Computed values

AlB2-type tantalum diboride (#191), yttrium substituting for tantalum, doped with 6.25% yttrium
functional: DFT-PBEsol
density of states N(E) averaged over approximately EF ± 0.4 eV: 0.302 states/eV per atom

WZn₆ (#225), tantalum substituting for tungsten, substitution level 1/4
functional: DFT-HSE06
density of states N(E) averaged over approximately EF ± 0.4 eV: 0.393 states/eV per atom

ordered Sn₃SbTe₀.₅Se₁.₅ (#2)
functional: optB88-vdW
density of states N(E) averaged over approximately EF ± 0.4 eV: 0.487 states/eV per atom

Ge₃Y₅ (#193), hafnium substituting for yttrium (8-fold site), substitution level 1/20
functional: r²SCAN+SOC
density of states N(E) averaged over approximately EF ± 0.4 eV: 0.566 states/eV per atom

Ti2AlN (P63/mmc), Se substituting for N, 1 in 8
functional: DFT-r2SCAN
density of states N(E) averaged over approximately EF ± 0.4 eV: 0.448 states/eV per atom

Ti4SnSiN2 (P-6m2), C substituting for N, 1 in 8
functional: DFT-r2SCAN
density of states N(E) averaged over approximately EF ± 0.4 eV: 0.531 states/eV per atom

C₃OSc₈Se₃ (#166), nitrogen substituting for carbon, substitution level 1/6
functional: HISS
density of states N(E) averaged over approximately EF ± 0.4 eV: 0.297 states/eV per atom

Al₂CuTa (#123), neutral aluminum on the copper site, calculated in a cell of 32 atoms
functional: DFT-PBEsol
density of states N(E) averaged over approximately EF ± 0.4 eV: 0.306 states/eV per atom